Simulation summary

transition-state theory on RPBE//r²SCAN+rVV10 gives the reaction Ge2H6(g) + H* → GeH3* + GeH4(g) (exchange with a surface group; the molecule's Ge atom gives one of its own H atoms to the leaving group, and takes the surface's) at a surface Si atom on hydrogen-terminated Si(110) surface (periodic surface cell, 1.25 nm²) (remark: not checked against measurements; a lower path may exist) a common logarithm of the barrier-crossing frequency per free site, in s⁻¹, from the gas at 1 Torr and 400 °C of -8.7, a common logarithm of the barrier-crossing frequency per free site, in s⁻¹, from the gas at 1 Torr and 600 °C of -5.8, a common logarithm of the barrier-crossing frequency per free site, in s⁻¹, from the gas at 1 Torr and 800 °C of -4.0 and a common logarithm of the barrier-crossing frequency per free site, in s⁻¹, from the gas at 1 Torr and 1000 °C of -2.7.
transition-state theory on r²SCAN+rVV10 gives the etch step (*O)2SiF2 + CHF3(g) → (*O)SiF3 + *OCHF2 (CHF3 breaking the Si-O back bond; once the site has reacted with 1 HF) on OH-terminated SiO2(101) (α-cristobalite, single silanols, 4.9 OH nm⁻²) (supercell cross-section 1.63 nm²) (remark: this method missed its lab check on barriers) a log10 of the elementary-step rate per free surface site in s⁻¹ from the gas at p = 1 Torr and T = 25 °C of -32.9, a log10 of the elementary-step rate per free surface site in s⁻¹ from the gas at p = 1 Torr and T = 250 °C of -18.2, a log10 of the elementary-step rate per free surface site in s⁻¹ from the gas at p = 1 Torr and T = 600 °C of -10.2, a log₁₀ of the surface reaction rate constant k (s⁻¹) from the adsorbed state at 25 °C of -26.6, a log₁₀ of the surface reaction rate constant k (s⁻¹) from the adsorbed state at 250 °C of -10.2 and a log₁₀ of the surface reaction rate constant k (s⁻¹) from the adsorbed state at 600 °C of -1.5.
transition-state theory on r²SCAN+rVV10 gives the reaction Si2H6(g) → Si2H5* + H* (dissociative adsorption; Si2H5 goes to the Ge atom and H to the Si atom) at the two atoms of one dimer (bare Si and bare Ge) on clean Si(001)-(2×1) surface (periodic surface cell, 2.36 nm²) (remark: this method missed its lab check on barriers) a common logarithm of the barrier-crossing frequency per free site, in s⁻¹, from the gas at 1 Torr and 400 °C of 3.5, a common logarithm of the barrier-crossing frequency per free site, in s⁻¹, from the gas at 1 Torr and 600 °C of 3.0, a common logarithm of the barrier-crossing frequency per free site, in s⁻¹, from the gas at 1 Torr and 800 °C of 2.7, a common logarithm of the barrier-crossing frequency per free site, in s⁻¹, from the gas at 1 Torr and 1000 °C of 2.6, a log10 k (s⁻¹) for barrier crossing from the adsorbed state, 400 °C of 9.6 and a log10 k (s⁻¹) for barrier crossing from the adsorbed state, 600 °C of 10.1.